First-principles data

r2SCAN gives La2Y2Ag (I4/mmm) a Drude plasma energy ħΩ_p of 3.47 eV, an rms Fermi velocity ⟨v_F²⟩^(1/2) of 3.97 ×10⁵ m/s, a ρλ of 17.2 ×10⁻¹⁶ Ω m², a ħω_p,min of 2.31 eV, a maximum Drude plasma frequency of 3.92 eV and a product of bulk resistivity and mean free path (ρ0λ) along the optimal axis of 13.8 ×10⁻¹⁶ Ω m². r2SCAN gives Sc4AsS2 (Cmcm) a Drude plasma energy ħΩ_p of 2.14 eV, an rms Fermi velocity ⟨v_F²⟩^(1/2) of 2.49 ×10⁵ m/s, a ρλ of 28.6 ×10⁻¹⁶ Ω m², a ħω_p,min of 2.07 eV, a maximum Drude plasma frequency of 2.28 eV and a product of bulk resistivity and mean free path (ρ0λ) along the optimal axis of 23.8 ×10⁻¹⁶ Ω m². r2SCAN gives V3PtC (Pm-3m) a calculated band gap with SOC of 0.00 eV. r2SCAN predicts that Rb3LiMn2Br9 (P-3m1) has a mean combined spin moment of each Mn atom and the polarization it induces of 4.49 μB. r2SCAN predicts that NiRhAl2 (P4/mmm) has a color coordinate L* of 69, a CIE a* of 6, a CIELAB b* (+ yellow, − blue) of 3 and a CIELAB chroma C* of 6. r2SCAN predicts that Ba2RhPt3Sn4 (P-4m2) has a main component Vzz of the EFG tensor at Ba of -1.92 ×10²¹ V/m², a η of the EFG at Ba of 0.72, an absolute value of the nuclear quadrupole coupling constant of barium of 11.0 MHz, a highest Ba NQR frequency of 5.94 MHz, a main component Vzz of the EFG tensor at Rh of 4.49 ×10²¹ V/m² and a η of the EFG at Rh of 0.00. r²SCAN shifted to the HSE06 gap gives Sr3ZnPtO6 (R-3c) a n(0) of 2.04, an ε∞ of 4.18, a refractive index n (λ = 589 nm) of 2.09, an optical anisotropy Δn in the long-wavelength limit of 0.094, a birefringence at a wavelength of 589 nm of 0.105 and an Abbe value of 32. r²SCAN shifted to the HSE06 gap + SOC gives Ba3Bi2 (R-3c) a refractive index perpendicular to the c axis at 589 nm of 3.17 and a refractive index nc at 589 nm of 2.76. r²SCAN+rVV10 gives SbTeCl (P63mc) an occupied Te 5p band centre relative to the VBM of -2.41 eV, a number of 3p electrons per chlorine atom in filled states of 5.5 and an occupied Cl 3p band centre relative to the VBM of -3.16 eV. r2SCAN predicts that CuAu6In2 (P42/mnm) has a number of 5p electrons per indium atom in filled states of 2.5 and an occupied In 5p band center relative to the Fermi level of -4.31 eV. r2SCAN gives SrNbF6 (C2) a mean combined spin moment of each Nb atom and the polarization it induces of 1 μB. r²SCAN+U+rVV10 shifted to the HSE06 gap predicts that VBrCl (P3m1) has a refractive index perpendicular to the c axis at 589 nm of 1.99 and a refractive index nc at 589 nm of 1.91.